tantalum diselenide (TaSe₂) (space group #12)
functional: r2SCAN+rVV10
E_f: -0.9 eV per atom

Cs₄Ca₃Cl₁₀ (space group #139)
functional: r2SCAN+rVV10
E_f: -2.6 eV per atom

Ni₃TeO₈ (space group #3)
functional: r2SCAN+U
E_f: -0.9 eV per atom

La₂AcPuO₈ (space group #10)
functional: r²SCAN
E_f: -3.3 eV per atom

V2IrPd5 (space group Amm2)
functional: r²SCAN
E_f: -0.3 eV per atom

Ce₂Pa₂O₇ (space group #227)
functional: r²SCAN
E_f: -3.8 eV per atom

Mn₂Pd₉Bi (space group #123)
functional: r²SCAN
E_f: -0.3 eV per atom

CaSn₃Br₈ (space group #166)
functional: r2SCAN+rVV10
E_f: -1.2 eV per atom